DFT results

Calculations on (111) cleavage with Sb replacing Cu atoms at the fracture plane in copper (Fm$\bar{3}$m, #225) (4.52 Sb per nm² or 1 per 4 primitive cells of the plane, neutral cell, cut between atomic planes 2.06 Å apart) with PBEsol on rescaled r²SCAN geometries (remark: the same calculation in r2SCAN missed its lab check) yield a relaxed ΔW$_{sep}$ per Sb atom (bulk-to-surface E$_{seg}$, negative if embrittling) of -1.91 eV and a relaxed (W$_{sep}$ − W$_{sep}$,pure)/W$_{sep}$,pure of -42.2 %. Calculations on (0001) cleavage with Sb replacing Co atoms at the fracture plane in cobalt metal (P6$_{3}$/mmc, #194) (4.78 Sb per nm² or 1 per 4 primitive cells of the plane, neutral cell, cut between atomic planes 1.98 Å apart) with RPBE on rescaled PBEsol geometries (remark: the same calculation in PBEsol missed its lab check) yield a relaxed ΔW$_{sep}$ per Sb atom (bulk-to-surface E$_{seg}$, negative if embrittling) of -2.15 eV and a relaxed (W$_{sep}$ − W$_{sep}$,pure)/W$_{sep}$,pure of -41.4 %. With r²SCAN+rVV10 on r²SCAN geometries, we obtain for (111) cleavage with Sb replacing Si atoms at the fracture plane in elemental silicon (Fd$\bar{3}$m, #227) (1.95 Sb per nm² or 1 per 4 primitive cells of the plane, neutral cell, cut between atomic planes 2.36 Å apart) (remark: not checked against measurements; may depend on the slab's thickness; less certain, as the guest may lift the face's reconstruction) a relaxed ΔW$_{sep}$ per Sb atom (bulk-to-surface E$_{seg}$, negative if embrittling) of -1.93 eV, a relaxed (W$_{sep}$ − W$_{sep}$,pure)/W$_{sep}$,pure of -18.2 % and a relaxed W$_{sep}$ (total for the two surfaces) of 2.70 J/m².